First-principles data

At the r2SCAN level, tetragonal Sr2RhH4 (I4/mmm) shows a formation energy of -0.63 eV/atom.

At the PBEsol level, trigonal KNi2AlO6 (P-31m) shows a volume of 13.0 Å³/atom.

According to r2SCAN+rVV10, 1T-niobium diselenide has a width of the hyperbolic range of photon energy of 0.02 eV, a chroma C* of 15, a lightness L* of 63, a redness a* of 10, a yellowness b* of 12 and a least plasma energy over polarisations of 2.45 eV.

At the r2SCAN level, PdBr2 (Pnnm) (temperature: 600, doping: 21) shows a theoretical band gap with spin-orbit coupling, negative for an overlap of 0.54 eV.

At the r2SCAN+D4 level, BiZnAsBr2 (Pm) shows a density-of-states mass of the electrons of 0.16 mₑ, an electrons' least distance to the next band, among the states near their edge of 0.62 eV, an electron mass in the lightest direction of 0.13 mₑ, an electron mass in the heaviest direction of 0.26 mₑ, an electrons' distance to the next band at their edge of 0.75 eV and a density-of-states mass of the holes of 0.90 mₑ.

According to r2SCAN, cubic TaOsGe (F-43m) has a formation energy of -0.16 eV/atom.

At the linear response in PBEsol level, PbNbSe2 (P-6m2) shows an electron-phonon coupling λ of 0.60.

According to PBEsol, RbIn4P2 (I4/mmm) has a volume of 30.9 Å³/atom.